Hf-O bond-breaking reaction in aqueous etching of Hf silicate by the F⁻ ion (cluster model HfF$_3$-OSi(OH)$_3$), 3 additional explicit water molecules, 1 M etchant, pathway in which the metal first binds the incoming group | B3LYP-D4/C-PCM (remark: this method missed its lab check; rough, as its top isn't a saddle; the metal has fewer neighbors than in many solids, so may react far more easily than its film; the metal may hold too few waters; ωB97M-V's barriers on metals are below measured ones; forms with a further bridge, which can be much lower, were left out) | Gibbs free energy increase at 25 °C between the two points that define the ωB97M-V barrier: 57.7 kJ mol⁻¹
aqueous cleavage of the Si-O bond of Si(OSiH3)2(CH3)-OSiH3 (a cluster model of a low-k organosilicate) by HF with acetic acid, 3 additional explicit water molecules, 1 M preassociated etchant, associative pathway | B3LYP-D4/C-PCM (remark: this method missed its lab check) | Gibbs free energy increase at 25 °C between the two points that define the ωB97M-V barrier: 74.4 kJ mol⁻¹